Relaxed structures from a DFT study of Se on P's site at the In core of the 30° Shockley partial in InP (F-43m)

They can include metastable forms and reference structures, such as a clean host or a free molecule. Learned potentials proposed many of the starting structures, and made any amorphous part.

The defect in the dipole's cell (In288P287Se, charge +1), relaxed in r2SCAN:
576
Lattice="22.3452 -20.4671 0.9988 21.172 20.4671 -0.9253 0 0 16.707" pbc="T T T"
P 13.006 9.789 -0.406
In 27.546 7.219 -0.256
P 27.512 9.775 -0.256
In 15.435 10.625 -0.276
In 29.906 10.644 -0.34
P 15.468 13.191 -0.251
P 17.894 6.388 -0.228
P 25.141 6.373 -0.196
In 20.314 7.225 -0.193
P 20.285 9.781 -0.208
In 22.699 10.626 -0.203
P 22.701 13.183 -0.163
In 17.896 14.032 -0.172
In 25.107 14.034 -0.198
In 25.214 3.819 -0.136
P 17.973 16.594 -0.075
P 25.132 16.59 -0.113
In 20.399 17.468 -0.055
In 15.858 0.442 0.034
In 22.936 0.414 0.023
P 13.521 -0.48 0.14
In 27.992 -2.98 0.234
In 13.548 -3.035 0.294
P 30.52 -7.234 0.391
P 32.943 -3.753 0.367
In 11.176 -6.567 0.485
In 32.938 -6.346 0.482
P 11.226 -4.052 0.495
P 8.736 -7.282 0.621
In 6.349 -3.005 0.74
In 35.399 -3.111 0.815
P 6.397 -0.442 0.874
In 4.065 0.471 0.996
P 42.968 -0.439 1.105
In 40.587 0.446 1.176
P 4.41 3.005 1.248
Se 35.645 -0.408 1.275
In 6.862 3.834 1.307
P 6.922 6.39 1.422
In 35.918 3.893 1.518
P 9.977 -0.638 1.633
P 35.971 6.438 1.557
In 9.361 7.204 1.618
P 11.892 2.922 1.718
P 33.517 3.134 1.683
In 31.14 7.291 1.703
P 31.129 9.835 1.732
In 11.795 10.666 1.665
In 14.302 3.826 1.844
P 14.244 6.383 1.763
P 28.76 6.387 1.828
P 16.654 9.786 1.823
In 26.311 10.626 1.839
In 28.819 3.829 1.891
P 21.524 6.376 1.903
In 16.669 7.226 1.85
In 23.935 7.222 1.893
P 23.904 9.779 1.882
In 19.076 10.628 1.88
P 19.095 13.188 1.92
P 26.306 13.182 1.876
In 21.511 14.041 1.935
P 31.251 -0.464 1.974
P 19.182 2.976 1.953
P 26.424 2.969 1.957
In 21.594 3.821 1.968
P 21.57 16.6 2.029
In 23.983 17.468 2.001
P 24.172 -0.442 2.109
In 12.245 0.411 2.143
In 19.344 0.426 2.133
In 26.568 0.416 2.069
P 16.944 -0.427 2.185
P 19.534 -17.469 2.3
In 21.948 -16.611 2.252
P 22.008 -14.056 2.337
In 24.425 -13.207 2.342
In 21.994 -6.392 2.34
P 21.927 -3.837 2.263
In 17.101 -2.98 2.299
In 24.339 -2.993 2.27
In 17.203 -13.187 2.397
P 17.201 -10.636 2.427
P 24.445 -10.649 2.373
In 19.61 -9.791 2.376
In 26.866 -9.807 2.418
P 19.582 -7.237 2.358
P 26.854 -7.248 2.386
In 14.752 -6.403 2.448
P 14.707 -3.847 2.409
P 29.229 -3.84 2.357
In 31.645 -2.958 2.413
In 29.274 -6.399 2.462
In 9.963 -3.103 2.478
In 33.414 0.726 2.464
P 31.727 -10.686 2.562
In 12.373 -9.817 2.567
P 12.356 -7.268 2.61
P 34.161 -7.221 2.6
In 7.533 -6.435 2.718
In 36.598 -6.416 2.827
P 7.56 -3.884 2.777
In 7.828 0.43 2.804
P 36.657 -3.838 2.921
In 39.112 -3.012 3.011
P 2.98 -0.44 3.103
P 39.369 -0.457 3.233
In 0.597 0.439 3.164
P 8.136 2.93 3.379
In 37.041 0.462 3.503
P 37.1 3.014 3.588
In 10.594 3.725 3.747
P 10.585 6.309 3.729
In 34.774 7.273 3.665
In 32.371 4.001 3.81
P 32.343 6.522 3.796
In 13.001 7.211 3.834
P 13.006 9.787 3.772
In 29.924 10.659 3.832
In 27.553 7.238 3.918
P 27.524 9.793 3.918
In 15.431 10.633 3.9
P 15.457 13.201 3.928
P 15.525 2.971 3.97
P 30.036 2.965 3.964
In 17.952 3.817 4.026
In 25.213 3.823 4.038
P 17.887 6.374 3.95
P 25.15 6.379 3.978
In 20.307 7.221 3.986
P 20.287 9.779 3.969
In 22.702 10.631 3.974
P 22.716 13.192 4.012
In 17.884 14.039 4.007
In 25.126 14.05 3.978
In 30.103 0.385 4.109
P 22.813 2.97 4.063
P 17.943 16.601 4.108
P 25.193 16.612 4.061
In 20.369 17.461 4.124
P 27.722 -0.456 4.197
P 20.579 -0.438 4.207
In 15.659 0.425 4.236
In 22.972 0.419 4.188
P 23.134 -17.472 4.339
In 25.557 -16.609 4.343
In 20.718 -2.989 4.346
In 18.34 -16.606 4.403
P 25.63 -14.053 4.435
In 20.803 -13.2 4.432
P 23.206 -7.242 4.436
In 18.377 -6.393 4.45
P 18.317 -3.84 4.38
P 25.561 -3.847 4.378
In 27.977 -2.998 4.421
P 13.22 -0.436 4.369
P 18.392 -14.051 4.476
In 28.055 -13.208 4.502
P 20.813 -10.644 4.463
P 28.09 -10.646 4.518
In 16.002 -9.796 4.527
In 23.229 -9.798 4.458
P 15.975 -7.246 4.519
In 25.625 -6.403 4.463
In 13.475 -2.986 4.476
P 13.602 -10.654 4.622
In 30.518 -9.8 4.631
P 30.53 -7.225 4.569
P 32.983 -3.737 4.551
In 11.114 -6.359 4.672
In 32.948 -6.326 4.663
P 11.058 -3.768 4.689
P 8.732 -7.256 4.797
In 6.437 -2.998 4.908
In 35.441 -2.988 5.024
P 6.742 -0.439 4.998
In 4.299 0.429 5.138
In 33.587 0.665 5.242
P 42.888 -0.446 5.29
In 40.509 0.432 5.378
P 4.448 2.983 5.414
P 35.824 -0.483 5.519
In 6.886 3.818 5.464
P 6.933 6.38 5.585
In 35.947 3.923 5.709
P 35.977 6.462 5.748
In 9.365 7.205 5.787
In 11.794 10.669 5.84
P 11.841 2.887 5.926
P 33.56 3.129 5.875
P 14.23 6.36 5.945
In 31.134 7.302 5.905
P 31.127 9.843 5.913
In 14.273 3.795 6.033
In 28.81 3.833 6.031
P 28.755 6.391 6
In 16.657 7.215 6.025
P 16.649 9.778 5.994
In 26.31 10.62 6.016
P 19.189 2.975 6.126
P 26.416 2.97 6.13
In 21.6 3.82 6.143
P 21.526 6.375 6.078
In 23.937 7.22 6.066
P 23.902 9.776 6.058
In 19.072 10.625 6.053
P 19.095 13.185 6.089
P 26.299 13.174 6.058
In 21.511 14.042 6.105
P 31.449 -0.392 6.188
P 21.575 16.601 6.191
In 23.987 17.477 6.157
P 16.966 -0.436 6.281
P 24.144 -0.446 6.301
In 19.361 0.425 6.268
In 26.531 0.417 6.274
In 21.93 -16.611 6.432
P 21.923 -3.838 6.449
P 19.517 -17.478 6.48
P 22.002 -14.055 6.514
In 24.417 -13.197 6.521
P 24.446 -10.64 6.549
P 19.581 -7.234 6.544
In 21.992 -6.392 6.522
P 14.709 -3.856 6.535
P 29.254 -3.818 6.532
In 17.1 -2.988 6.455
In 24.334 -2.995 6.453
In 17.211 -13.179 6.58
P 17.204 -10.628 6.613
In 19.613 -9.788 6.558
In 26.868 -9.798 6.598
P 26.864 -7.237 6.562
In 14.757 -6.41 6.606
In 29.287 -6.382 6.639
In 31.673 -2.918 6.581
In 12.102 0.402 6.564
P 31.728 -10.687 6.736
In 12.374 -9.823 6.703
P 12.36 -7.276 6.698
P 34.16 -7.221 6.778
In 7.527 -6.451 6.906
In 9.927 -3.103 6.918
In 36.593 -6.408 7.017
P 7.528 -3.904 6.999
P 36.648 -3.847 7.122
In 39.089 -2.996 7.205
P 3.007 -0.427 7.189
In 7.685 0.448 7.231
In 0.614 0.438 7.28
P 39.315 -0.442 7.46
In 36.933 0.461 7.634
P 8.092 2.967 7.581
P 9.933 -0.63 7.743
P 37.104 3.013 7.772
In 34.758 7.293 7.85
In 10.562 3.745 7.943
P 10.575 6.323 7.907
P 13.006 9.789 7.948
In 32.353 3.917 7.971
P 32.35 6.466 7.966
In 12.997 7.215 8.011
In 29.906 10.644 8.014
P 15.554 2.976 8.142
P 29.994 3.003 8.132
P 17.894 6.388 8.124
In 27.547 7.219 8.098
P 20.285 9.782 8.144
P 27.513 9.774 8.097
In 15.435 10.627 8.076
In 22.699 10.627 8.15
P 15.468 13.19 8.101
In 30.165 0.458 8.222
P 22.81 2.967 8.243
In 17.967 3.836 8.196
In 25.215 3.819 8.218
P 25.141 6.373 8.157
In 20.313 7.226 8.16
P 22.701 13.184 8.189
In 17.893 14.039 8.179
In 25.107 14.035 8.155
P 25.132 16.59 8.238
P 27.778 -0.436 8.345
P 17.968 16.598 8.272
In 20.393 17.469 8.296
P 20.532 -0.432 8.393
In 15.858 0.442 8.387
In 22.935 0.414 8.377
P 23.141 -17.474 8.503
In 25.565 -16.613 8.501
In 20.7 -2.984 8.524
P 13.521 -0.479 8.493
In 18.336 -16.61 8.588
P 25.633 -14.056 8.6
In 20.804 -13.2 8.612
P 20.819 -10.644 8.641
In 23.233 -9.796 8.637
P 23.214 -7.24 8.613
In 18.363 -6.387 8.629
In 25.632 -6.395 8.639
P 18.293 -3.831 8.56
P 25.573 -3.839 8.553
In 13.548 -3.034 8.648
In 27.99 -2.981 8.59
P 18.395 -14.054 8.656
In 28.062 -13.222 8.668
P 28.091 -10.656 8.692
In 15.985 -9.789 8.707
P 15.955 -7.234 8.701
P 30.527 -7.23 8.746
P 32.975 -3.746 8.724
P 13.574 -10.621 8.803
In 30.517 -9.805 8.805
In 11.177 -6.568 8.839
In 32.946 -6.328 8.838
P 11.227 -4.053 8.849
P 8.737 -7.282 8.975
In 6.348 -3.005 9.092
In 35.414 -2.933 9.198
P 6.397 -0.442 9.226
In 4.065 0.47 9.347
P 42.965 -0.44 9.455
In 40.574 0.427 9.522
P 35.614 -0.4 9.64
P 4.41 3.004 9.601
In 6.862 3.834 9.66
P 6.922 6.39 9.775
In 35.924 3.894 9.881
P 35.97 6.442 9.916
P 9.977 -0.639 9.986
P 33.521 3.13 10.048
In 9.36 7.205 9.971
In 11.794 10.668 10.017
P 11.893 2.922 10.072
P 14.244 6.383 10.117
In 31.141 7.293 10.061
P 31.129 9.837 10.086
In 14.303 3.826 10.197
In 28.819 3.829 10.244
P 28.76 6.388 10.182
In 16.67 7.225 10.203
In 23.935 7.223 10.246
P 16.655 9.784 10.173
P 23.903 9.779 10.236
In 19.076 10.629 10.232
In 26.311 10.626 10.192
P 26.305 13.182 10.229
P 31.262 -0.453 10.334
P 19.182 2.976 10.306
P 26.423 2.969 10.311
In 21.594 3.822 10.321
P 21.523 6.377 10.256
P 19.095 13.188 10.269
In 21.51 14.041 10.287
In 26.568 0.416 10.425
P 21.571 16.6 10.379
In 23.982 17.468 10.353
P 16.944 -0.426 10.538
P 24.171 -0.442 10.462
In 12.245 0.411 10.496
In 19.344 0.427 10.487
In 21.941 -16.616 10.605
P 21.926 -3.837 10.616
In 24.338 -2.993 10.624
P 19.533 -17.482 10.654
P 22.007 -14.059 10.69
In 24.424 -13.209 10.696
P 24.445 -10.651 10.726
In 19.611 -9.791 10.73
P 19.583 -7.236 10.712
P 26.855 -7.248 10.739
In 21.994 -6.391 10.693
P 29.229 -3.84 10.71
In 17.101 -2.979 10.653
In 31.645 -2.951 10.742
In 33.503 0.664 10.684
In 17.201 -13.187 10.753
P 17.202 -10.635 10.781
In 26.865 -9.807 10.771
In 14.752 -6.402 10.803
In 29.275 -6.398 10.813
P 14.707 -3.846 10.763
In 9.963 -3.104 10.831
P 31.727 -10.686 10.915
In 12.373 -9.815 10.924
P 12.356 -7.266 10.965
P 34.163 -7.222 10.952
In 7.533 -6.436 11.071
P 7.559 -3.885 11.13
In 36.597 -6.407 11.175
In 7.828 0.43 11.157
P 36.664 -3.844 11.262
In 39.111 -3.01 11.365
P 2.982 -0.44 11.454
In 0.598 0.437 11.511
P 39.369 -0.46 11.59
In 36.981 0.377 11.7
P 8.136 2.93 11.732
P 37.101 2.958 11.929
In 34.772 7.274 12.02
In 10.594 3.725 12.1
P 10.584 6.309 12.082
P 13.006 9.785 12.125
In 32.373 3.993 12.16
P 32.343 6.519 12.151
In 13.001 7.21 12.187
In 29.923 10.66 12.187
P 15.525 2.971 12.323
P 30.033 2.969 12.318
P 17.887 6.374 12.304
P 25.15 6.379 12.332
In 20.307 7.221 12.339
In 27.553 7.238 12.271
P 20.287 9.78 12.322
P 27.523 9.793 12.272
In 15.433 10.627 12.252
In 22.701 10.631 12.328
P 15.462 13.192 12.271
In 25.126 14.05 12.332
P 22.812 2.97 12.417
In 17.953 3.817 12.38
In 25.213 3.823 12.391
P 22.716 13.192 12.366
In 17.887 14.033 12.359
P 25.192 16.613 12.414
In 22.972 0.419 12.542
In 30.112 0.391 12.457
P 17.953 16.593 12.455
In 20.375 17.46 12.476
P 27.727 -0.453 12.55
P 20.579 -0.437 12.561
In 15.659 0.426 12.59
P 23.134 -17.473 12.691
In 18.321 -16.623 12.749
In 25.556 -16.61 12.696
P 18.317 -3.839 12.734
P 25.56 -3.848 12.731
In 20.718 -2.989 12.7
P 13.22 -0.434 12.722
P 18.39 -14.063 12.827
P 25.63 -14.054 12.789
In 20.799 -13.206 12.783
P 20.812 -10.648 12.817
In 23.227 -9.8 12.811
P 23.206 -7.243 12.789
In 18.377 -6.393 12.803
In 25.625 -6.403 12.816
In 13.475 -2.985 12.829
In 27.976 -2.995 12.771
In 28.055 -13.209 12.855
P 28.091 -10.647 12.871
In 16.001 -9.795 12.88
P 15.975 -7.245 12.873
P 30.531 -7.225 12.921
P 32.986 -3.735 12.891
P 13.602 -10.653 12.978
In 30.518 -9.799 12.983
In 11.113 -6.357 13.026
In 32.949 -6.322 13.009
P 11.057 -3.767 13.043
P 8.732 -7.255 13.151
In 6.436 -2.999 13.261
In 35.449 -2.985 13.351
P 6.741 -0.439 13.351
In 4.298 0.429 13.491
In 33.576 0.667 13.483
P 42.9 -0.447 13.642
In 40.522 0.431 13.706
P 35.817 -0.48 13.827
P 4.447 2.983 13.767
In 6.886 3.817 13.817
P 6.934 6.38 13.938
In 35.947 3.906 14.024
P 35.98 6.449 14.096
In 9.365 7.204 14.14
P 33.564 3.111 14.218
In 11.794 10.667 14.192
P 11.841 2.887 14.279
P 14.23 6.36 14.298
In 31.135 7.301 14.256
P 16.65 9.777 14.349
P 31.127 9.843 14.267
In 14.273 3.795 14.386
In 28.806 3.834 14.381
P 21.526 6.375 14.431
P 28.755 6.392 14.354
In 16.657 7.214 14.379
In 23.937 7.22 14.42
P 23.902 9.776 14.412
In 19.073 10.622 14.408
In 26.309 10.62 14.37
P 19.097 13.183 14.443
P 26.299 13.175 14.412
P 31.463 -0.378 14.533
P 19.189 2.975 14.48
P 26.414 2.97 14.484
In 21.6 3.821 14.497
In 21.513 14.041 14.46
P 21.577 16.601 14.546
In 23.989 17.478 14.511
P 16.966 -0.436 14.635
In 19.36 0.425 14.622
In 26.533 0.417 14.625
P 24.145 -0.446 14.655
P 19.517 -17.48 14.828
In 21.929 -16.612 14.783
P 21.923 -3.839 14.803
In 17.1 -2.988 14.809
In 24.335 -2.995 14.806
P 22.002 -14.056 14.866
In 17.209 -13.183 14.926
In 24.417 -13.198 14.873
P 24.445 -10.641 14.902
In 19.612 -9.789 14.91
P 19.581 -7.235 14.897
P 26.864 -7.237 14.915
In 21.992 -6.393 14.875
P 14.708 -3.856 14.888
P 29.253 -3.818 14.883
In 31.666 -2.903 14.902
In 12.103 0.403 14.918
P 17.204 -10.632 14.965
In 26.868 -9.798 14.95
In 14.757 -6.41 14.959
In 29.286 -6.382 14.987
P 31.728 -10.687 15.089
In 12.373 -9.822 15.057
P 12.359 -7.275 15.053
P 34.16 -7.221 15.128
In 7.527 -6.45 15.26
In 9.927 -3.101 15.272
In 36.6 -6.431 15.358
P 7.528 -3.904 15.352
P 36.669 -3.861 15.442
P 3.009 -0.427 15.545
In 39.112 -3.014 15.555
In 0.617 0.439 15.634
In 7.684 0.448 15.585
P 39.368 -0.462 15.813
In 37.03 0.489 15.821
P 8.092 2.967 15.934
P 9.933 -0.628 16.097
P 37.103 3.015 16.115
In 34.759 7.286 16.193
In 10.562 3.745 16.296
In 32.35 3.911 16.298
P 10.575 6.324 16.261
P 32.351 6.46 16.317
In 12.997 7.215 16.364
P 15.554 2.976 16.496
P 29.991 3.004 16.483
In 30.167 0.46 16.557
P 22.809 2.967 16.597
In 17.967 3.836 16.551
P 20.532 -0.433 16.746
P 27.781 -0.435 16.697
P 23.141 -17.473 16.856
In 18.342 -16.608 16.932
In 25.565 -16.613 16.854
P 18.293 -3.832 16.913
P 25.575 -3.839 16.906
In 20.7 -2.984 16.877
P 18.394 -14.053 17.006
P 25.632 -14.057 16.954
In 20.805 -13.201 16.963
In 28.062 -13.223 17.022
P 28.09 -10.658 17.045
P 20.819 -10.645 16.994
In 23.233 -9.796 16.99
P 23.215 -7.24 16.966
In 18.362 -6.388 16.982
In 25.632 -6.395 16.992
In 15.985 -9.791 17.058
P 15.954 -7.236 17.054
P 13.574 -10.627 17.155
In 30.515 -9.809 17.158
